DFT results

1. rhombohedral Cd4ZnO5 (R3m), (11-20) surface, slab thickness = 7.0 Å: r2SCAN ionization energy 5.78 eV
2. orthorhombic Na2AuCoO4 (Amm2), (010) surface, slab thickness = 9.0 Å: r²SCAN+rVV10 (remark: not the ground state) ionization energy 4.25 eV